Computed values

methylated amorphous SiO2 (a model of SiOCH), with 2.8 Si-CH3 and 1.4 OH per nm², carrying the product of O-H* + Ru(EtCp)(NC4H4) → O-Ru(EtCp)* + pyrrole, reaction Ru(EtCp)* + H2 → RuH(EtCp)* + H* (with that H on an atom that held the fragment), 1.45 nm² cell by r2SCAN+rVV10 (remark: one patch of a glass that a learned potential made; the reference surface relaxed to a lower form; the slab may have a lower form) -> qB(reacting O, TS) from Bader charge analysis -1.46 e, qB(reacting Ru, TS) from Bader charge analysis 0.69 e
amorphous HfO2 with 6.7 OH per nm², reaction O-[C3H9Si]* + GaCl3 → O-GaCl2* + [C3H9Si]Cl at a full inhibitor layer of (dimethylamino)trimethylsilane (bound by SiMe3(NMe2) + H* → SiC3H9* + C2H7N; 2.5 per nm²), 1.19 nm² cell by r2SCAN+rVV10 (remark: one patch of a glass that a learned potential made) -> qB(reacting O, TS) from Bader charge analysis -1.33 e, qB(reacting Si, TS) from Bader charge analysis 2.88 e, qB(reacting Ga, TS) from Bader charge analysis 1.80 e, qB(reacting Cl, TS) from Bader charge analysis -0.73 e